DD-r2SCAN run on quartz (silica) (space group P3221), Ir dopant on a Si site, spin magnetic moments of 2 and 1 μB in charge states -3 and -4, respectively (remark: the spin is unsure; an unsure charge correction; such barriers missed their lab check, and real ones can be far lower) finished: classical electron capture barrier at charge -3 from the configuration coordinate diagram = 0.01 eV, ΔEb for e⁻ capture (Marcus), initial charge state -3 = 0.01 eV
r2SCAN meta-GGA run on alpha-alumina, Ru interstitial, spin magnetic moments of 1 and 0 μB in charge states -1 and -2, respectively (remark: one charge is never the lowest (negative U); such barriers missed their lab check, and real ones can be far lower) finished: classical electron capture barrier at charge -1 from the configuration coordinate diagram = 0.01 eV, ΔEb for e⁻ capture (Marcus), initial charge state -1 = 0.00 eV, Marcus barrier height for hole trapping at the defect with charge -2 = 2.42 eV
r2SCAN meta-GGA run on monoclinic hafnium oxide, N interstitial neighboring a H interstitial, spin magnetic moments of 0 and 1 μB in charge states 0 and -1, respectively (remark: one charge is never the lowest (negative U); the host also self-traps holes; such barriers missed their lab check, and real ones can be far lower) finished: classical barrier for hole capture at charge state -1 (configuration-coordinate diagram) = 0.05 eV
r2SCAN meta-GGA run on beta-Ga2O3 (space group C2/m), As on O's site, on the O site with 4 Ga neighbours at a mean 2.01 Å, net spin 0 μB at charge +3 and 1 μB at charge +2, in a metastable form at charge +2 (remark: it has rearranged away from the named sites; one charge is never the lowest (negative U); from an extrapolated curve; such barriers missed their lab check, and real ones can be far lower) finished: classical electron capture barrier at charge +3 from the configuration coordinate diagram = 0.17 eV, ΔEb for e⁻ capture (Marcus), initial charge state +3 = 0.18 eV
HSE06 hybrid DFT run on gallium nitride (GaN), Ga antisite on the N site, spin magnetic moments of 0 and 1 μB in charge states +4 and +3, respectively (remark: one charge is never the lowest (negative U); from an extrapolated curve; such barriers missed their lab check, and real ones can be far lower) finished: classical electron capture barrier at charge +4 from the configuration coordinate diagram = 0.91 eV
HSE06 hybrid DFT run on C (space group Fd-3m), vacancy of C, net spin 1 μB at charge +1 and 0 μB at charge 0 (remark: the spin is unsure; may be a broken-symmetry spin state; such barriers missed their lab check, and real ones can be far lower) finished: classical barrier for hole capture at charge state 0 (configuration-coordinate diagram) = 0.99 eV, Marcus barrier height for hole trapping at the defect with charge 0 = 1.03 eV
r2SCAN meta-GGA run on silicon (Si), Bi–vacancy pair, spin magnetic moments of 1 and 2 μB in charge states 0 and -1, respectively (remark: the spin is unsure; may be a broken-symmetry spin state; from an extrapolated curve; such barriers missed their lab check, and real ones can be far lower) finished: classical barrier for hole capture at charge state -1 (configuration-coordinate diagram) = 0.69 eV
r2SCAN meta-GGA run on β-Si3N4 (space group P63/m), Sc on Si's site, net spin 1 μB at charge 0 and 0 μB at charge -1 (remark: from an extrapolated curve; such barriers missed their lab check, and real ones can be far lower) finished: classical barrier for hole capture at charge state -1 (configuration-coordinate diagram) = 0.04 eV, Marcus barrier height for hole trapping at the defect with charge -1 = 0.05 eV
r2SCAN meta-GGA run on 4H-SiC (space group P63mc), interstitial Si, net spin 1 μB at charge -1 and 0 μB at charge -2 (remark: one charge is never the lowest (negative U); the carrier changes its orbital on the way; such barriers missed their lab check, and real ones can be far lower) finished: classical electron capture barrier at charge -1 from the configuration coordinate diagram = 0.06 eV, ΔEb for e⁻ capture (Marcus), initial charge state -1 = 0.06 eV, Marcus barrier height for hole trapping at the defect with charge -2 = 2.33 eV
r2SCAN meta-GGA run on gallium arsenide (GaAs), As vacancy neighboring a Si dopant on a Ga site, total magnetic moment 0 μB for q = +2 and 1 μB for q = +1, metastable configuration at q = +2 (remark: one charge is never the lowest (negative U); the pair isn't bound at some charges; one vibration describes it poorly; such barriers missed their lab check, and real ones can be far lower) finished: classical electron capture barrier at charge +2 from the configuration coordinate diagram = 0.28 eV, classical barrier for hole capture at charge state +1 (configuration-coordinate diagram) = 0.06 eV
r2SCAN meta-GGA run on bixbyite indium oxide (space group Ia-3), Mo dopant on an In site, on In bonded to 6 O at 2.19 Å on average, magnetization 1 μB per cell at charge +2 and 2 μB per cell at charge +1, not the lowest-energy form at charge +2 (remark: from an extrapolated curve; such barriers missed their lab check, and real ones can be far lower) finished: classical electron capture barrier at charge +2 from the configuration coordinate diagram = 0.14 eV, ΔEb for e⁻ capture (Marcus), initial charge state +2 = 0.14 eV
HSE06 hybrid DFT run on germanium (Ge), H interstitial neighboring a C substitutional, total magnetic moment 1 μB for q = 0 and 0 μB for q = -1, metastable configuration at q = 0 (remark: it has rearranged away from the named sites; from an extrapolated curve; such barriers missed their lab check, and real ones can be far lower) finished: classical electron capture barrier at charge 0 from the configuration coordinate diagram = 0.08 eV, ΔEb for e⁻ capture (Marcus), initial charge state 0 = 0.13 eV, classical barrier for hole capture at charge state -1 (configuration-coordinate diagram) = 0.03 eV, Marcus barrier height for hole trapping at the defect with charge -1 = 0.03 eV
HSE06 hybrid DFT run on InGaZnO4 (space group P2/m), interstitial H next to interstitial O, with its cations ordered, net spin 0 μB at charge +1 and 1 μB at charge 0, in a metastable form at charge +1 (remark: a lower electronic state was found; one charge is never the lowest (negative U); one vibration describes it poorly; such barriers missed their lab check, and real ones can be far lower) finished: classical electron capture barrier at charge +1 from the configuration coordinate diagram = 1.19 eV, classical barrier for hole capture at charge state 0 (configuration-coordinate diagram) = 0.36 eV
DD-r2SCAN run on wurtzite AlN (space group P63mc), vacancy of N, net spin 0 μB at charge +3 and 1 μB at charge +2 (remark: such barriers missed their lab check, and real ones can be far lower) finished: classical barrier for hole capture at charge state +2 (configuration-coordinate diagram) = 0.00 eV, Marcus barrier height for hole trapping at the defect with charge +2 = 0.00 eV
r2SCAN meta-GGA run on ordered Hf0.5Zr0.5O2 (space group Pc), Co dopant on a Hf site, spin magnetic moments of 4 and 3 μB in charge states -1 and -2, respectively (remark: a real capture probably passes through an excited state; from an extrapolated curve; such barriers missed their lab check, and real ones can be far lower) finished: classical electron capture barrier at charge -1 from the configuration coordinate diagram = 0.88 eV
HSE06 hybrid DFT run on A-lanthanum oxide, O vacancy, O site surrounded by 6 La atoms averaging 2.73 Å away, m_tot(q = 0) = 0 μB, m_tot(q = -1) = 1 μB (remark: one charge is never the lowest (negative U); from an extrapolated curve; such barriers missed their lab check, and real ones can be far lower) finished: classical electron capture barrier at charge 0 from the configuration coordinate diagram = 0.14 eV, ΔEb for e⁻ capture (Marcus), initial charge state 0 = 0.14 eV